Computed values

[r2SCAN+rVV10//rev-vdW-DF2] the reaction CHCCHCHCC* → CCCHCHCC* + H* on Mo(111) (remark: the same calculation in rev-vdW-DF2 missed its lab check): activation energy from the adsorbed reactant = 0.54 eV
[RPBE//rev-vdW-DF2] CH3CH2CH2* → CH3CHCH2* + H* on Rh(211): activation energy from the adsorbed reactant = 0.19 eV